| compound | space group | case | method | remark | result |
|---|---|---|---|---|---|
| MoP | P-6m2 | Ge migration by the vacancy mechanism, on P's site, paired with a vacancy of P | r²SCAN | not checked against measurements | solute–vacancy binding energy (positive = attractive) 0.01 eV |
| amorphous ZrSiO₄ network | - | one N2 molecule, at one cell's bottleneck, in a ring of 1 Zr, 6 Si and 7 O atoms, centred 1.69 Å from the nearest atom of the undisturbed glass, closest contact N to O 2.46 Å | transition-state theory on r2SCAN+rVV10 | not checked against measurements; a learned potential made the glass; uncertain by an order of magnitude or more; a real film may be far more permeable | log10 P at 25 °C for that cell (dilute-gas permeability P in mol/(m·s·Pa)) -49.4; log10 P at 200 °C for that cell (dilute-gas permeability P in mol/(m·s·Pa)) -36.9; log10 P at 400 °C for that cell (dilute-gas permeability P in mol/(m·s·Pa)) -30.5; log10 P at 900 °C for that cell (dilute-gas permeability P in mol/(m·s·Pa)) -24.0 |
| yttrium aluminum garnet (Y₃Al₅O₁₂) | - | Cr substitutional on Al (CrAl), on the 16a site with 6 O neighbours at a mean 1.92 Å | r2SCAN with HSE06 band edges | such peaks were too low in GaN; this method missed its lab check on levels | PL peak position for radiative electron capture by the +1 charge state 3.24 eV |
| Fe_4 on single-layer WS₂ | - | lowest form found, unreacted with the surface | HSE06+D3(BJ)//r2SCAN+rVV10 | the same calculation in r2SCAN+rVV10 missed its lab check | Eb/n relative to isolated adatoms (positive = attractive) 0.82 eV; E_bind per atom, free-atom reference (positive = stable) 1.60 eV |
| a Si dangling bond (backed by two Si and one O) near the interface of SiO2 on Si(001) | - | 1.2 Å into the Si from interface 1, total charge 0, reaction: Si-Cl + H2O → Si-OH + HCl | RPBE | one path at one site in one model; an end point may not be fully relaxed; not checked against measurements | ETS − EIS 1.60 eV; activation energy of the reverse reaction 0.13 eV; energy difference between final and initial states, E_f − Ei 1.47 eV |
| Si(111), with one H on each top Si atom, then modified (added HF: 5.2 per nm²) | - | recoil ejection of SiF3 from the surface, kick along the outward normal to the group SiF3 as a whole, which has 1 Si-Si bond to the surface and whose Si lies 1.13 Å below the highest atom, 1.15 nm² cell at 0 K, one trajectory after a recoil of 6.271 eV, the departing fragment being the kicked atoms with any ligands that hung on them, less any that have broken away | r2SCAN molecular dynamics | - | kinetic energy of the departing fragment along the surface normal at t = 14.8 fs 5.87 eV; kinetic energy of the departing fragment along the surface normal at t = 28.3 fs 5.08 eV; kinetic energy of the departing fragment along the surface normal at t = 43.3 fs 4.12 eV; kinetic energy of the departing fragment along the surface normal at t = 61.3 fs 3.04 eV; kinetic energy of the departing fragment along the surface normal at t = 82.3 fs 1.97 eV; kinetic energy of the departing fragment along the surface normal at t = 109.3 fs 1.00 eV |
| gaseous GeMeBr2 | - | name: dibromo(methyl)germanium | G0W0@ωB97X-D3(BJ)//ωB97X-D3(BJ) | not checked against measurements | electron binding energy of occupied level 13, numbered downward from the highest with degenerate levels taken together 23.9 eV; electron binding energy of occupied level 14, numbered downward from the highest with degenerate levels taken together 24.4 eV |
| gallium monophosphide | - | Si–Mg complex (SiGa–MgGa), charge 0, Cs symmetry, local vibrational mode: the 4th highest of 4 found about its light atoms, in a phonon gap | r²SCAN | its lab check passed, but had no case like this | harmonic frequency ω 273 cm⁻¹; harmonic LVM frequency ω with ³⁰Si instead of ²⁸Si as the defect Si atom 272 cm⁻¹ |
| cubic hafnium(III) nitride | Fm-3m | Cl bound to the Hf vacancy, Cl next to 6 N and 4 Hf, including the vacancy's formation, Cl taken from HCl with release of H2, removed Hf referred to the pure element | r²SCAN | not checked against measurements | solution energy E_sol excluding zero-point energy 5.73 eV; E_sol (with ZPE) 5.73 eV |
| gas-phase reaction W(CH₃O)₃Cl₂ + CH₃OH → W(CH₃O)₄Cl + HCl | - | - | collision-limit rate theory on ωB97M-V//ωB97X-D3(BJ) | this method missed its lab check on rates; no saddle was found, and the real rate may be far lower; a second search found a slower path, over a saddle; strong spin-orbit coupling is left out | upper limit to log₁₀ k at 100 °C (high-pressure limit, k in cm³ molecule⁻¹ s⁻¹) -12.6; upper limit to log₁₀ k at 200 °C (high-pressure limit, k in cm³ molecule⁻¹ s⁻¹) -12.1; upper limit to log₁₀ k at 300 °C (high-pressure limit, k in cm³ molecule⁻¹ s⁻¹) -11.8; upper limit to log₁₀ k at 400 °C (high-pressure limit, k in cm³ molecule⁻¹ s⁻¹) -11.6 |
| HCl/α-MoO₃(010) adsorption system (10.8 molecules nm⁻², initially clean surface) | - | 1.29 nm² cell | RPBE//r2SCAN+rVV10 | a rebuilt layer, which a real surface needn't reach; the slab may be too thin | shift of the vacuum level from the unmodified surface, relative to the potential deep in the slab -0.52 eV |
| elementary step SiCl₂CH₂CHCH₂* → CH₂CHCH₂* + SiCl₂* on CoSi₂(110) with mixed Co/Si termination | - | - | RPBE//rev-vdW-DF2 | not checked against measurements | energy of reaction with all species adsorbed separately 0.47 eV |
| amorphous Ga-Zn-O with Ga:Zn = 1:1 | - | Ga atom (bonded to 4 O; 2.52 Å from the defect) at interstitial H (charge -1; as H on metal; nearest metals Ga at 1.6 Å, Zn at 2.2 Å, Ga at 2.5 Å, Zn at 2.9 Å and Zn at 3.0 Å) | LAK on r2SCAN geometries | such values missed their lab check; a learned potential made the glass; usually not the lowest form at this charge | C_Q(⁷¹Ga) 22.6 MHz |
| clean Ge(111)-(2×2) with adatoms | - | reaction AsH2C(CH3)3(g) → AsHC(CH3)3* + H* (dissociative adsorption; AsHC(CH3)3 goes to the Ge rest atom and H to the Ge adatom) at an adatom and the nearest rest atom (bare Ge and bare Ge), 1.66 nm² cell | r2SCAN+rVV10 | this method missed its lab check on barriers | forward reaction barrier from the adsorbed state 0.13 eV; TS energy vs. separated reactants -0.41 eV; reverse reaction barrier 0.84 eV; ΔE‡_overall, largest rise from any state to a subsequent one 0.13 eV |
| monoclinic hafnium dioxide | P2₁/c | Cu–Sn complex (Cuᵢ–Sn(Hf)), charge +3 | r²SCAN | - | Bader charge of one Hf atom 2.7 Å from the defect center 2.67 e; Bader charge of one O atom 3.0 Å from the defect center -1.16 e; q_Bader(O) for one atom 3.1 Å from the defect center (lower of 2 distinct values at this distance) -1.36 e; q_Bader(O) for one atom 3.1 Å from the defect center (higher of 2 distinct values at this distance) -1.28 e; Bader charge of one O atom 3.4 Å from the defect center -1.36 e; Bader charge of one O atom 3.5 Å from the defect center -1.34 e |
| adsorbed Al(CH₃)Cl splitting into adsorbed AlCl and CH₃ on the η2-CuAl(001) slab (Al/Cu-terminated, axes b < c < a) | - | - | r2SCAN+rVV10//rev-vdW-DF2 | the same calculation in rev-vdW-DF2 missed its lab check | activation barrier relative to the adsorbed reactant 0.85 eV |
| lone Ga adatom on an octahedrally coordinated (1T) PtSe₂ monolayer | - | - | rev-vdW-DF2 | the same calculation in r2SCAN+rVV10 missed its lab check on barriers | adatom migration barrier for hopping in the most favorable direction 0.201 eV |
| atomic H adsorbed on Si-terminated tetragonal WSi2(112) precovered with 6.4 CH per nm² | - | 1.24 nm² cell | rev-vdW-DF2 | this method missed its lab check on clean surfaces; the surface itself rearranges | E_form (ref. H₂(g)) -0.47 eV; ΔΔE_ads vs. clean surface (positive = weaker binding) 0.10 eV |
| the gas-phase dissociative electron attachment e⁻ + Fe(CO)3(PF3) → Fe(CO)3⁻ + PF3 | - | - | r2SCAN-D4//ωB97X-D3(BJ) | not checked against measurements; a ground state's spin is unsure | thermochemical onset at 0 K -0.38 eV |
| hexagonal vanadium(III) nitride | P-6m2 | vacancy-mediated migration of Li, on V's site, paired with a vacancy of V | r²SCAN | not checked against measurements; a structure wasn't relaxed in its final electronic state | solute–vacancy binding energy (positive = attractive) 0.38 eV |
| third transition state in the aqueous cleavage of the Si-H bond of SiH2(NH2)-H (a cluster model of hydrogen-rich nitride or polysilazane) by OH⁻ | - | 3 further explicit waters, etchant at 1 mol/L, associative path; at this point: Si-O forms | B3LYP-D4/C-PCM | - | internuclear distance of the scissile Si–H bond to the leaving group 1.493 Å; unsigned wavenumber of the imaginary mode 145 cm⁻¹; silicon–oxygen separation along the forming bond 2.535 Å; bond angle between the attacking and departing groups 76 ° |
| H₃O⁺-promoted hydrolysis in water of the Ga-O bond in Ga(OH)₂(H₂O)-OSi(OH)₃, a cluster model of gallium silicate | - | 3 further explicit waters, etchant at 1 mol/L, hydrolysis | r2SCAN-D4/SMD//B3LYP-D4 | this method missed its lab check; includes the metal's uptake of water; the metal may hold too few waters; forms with a further bridge, which can be much lower, were left out | ΔG of the reactant complex vs. separated reactants (25 °C) -15.9 kJ/mol; G_rel of the product complex (25 °C, reference: infinitely separated reactants) -4.2 kJ/mol |
| 4H-carborundum | P6₃mc | Si–Sc complex (SiC–ScSi), in its lowest form at each charge | DD-r2SCAN | not checked against measurements | relaxation volume for q = +3, EF at the VBM 10.8 Å^3; relaxation volume of the defect with charge +3, electron chemical potential at the CBM 12.3 Å^3; dΔE_f/dε for (001) in-plane biaxial strain (positive in tension), q = +3, εF = 0 at the VBM -251 meV/%; minimum ∂E_form/∂ε over orientations, uniaxial tension along [100] with lateral relaxation, charge state +3, Fermi level at Ev -164 meV/%; maximum strain derivative of the defect formation energy over orientations, uniaxial tension along [100], charge state +3, Fermi level at the VBM 27 meV/% |
| amorphous GeSe₂ network | - | reaction Se-Se + CH3OH → Se-OCH3 + H-Se of one molecule with one Se-Se bond, at one 2.35 Å bond picked as typical, with the attacked Se bonded to 1 Se and 1 Ge, and the leaving Se to 1 Se and 1 Ge at an angle of 97° to the bond | rev-vdW-DF2 on r2SCAN+rVV10 geometries | not checked against measurements; a learned potential made the glass; includes a lasting rearrangement of the glass | relative energy ΔE of the reactant complex (free gas + empty glass = 0) -0.44 eV |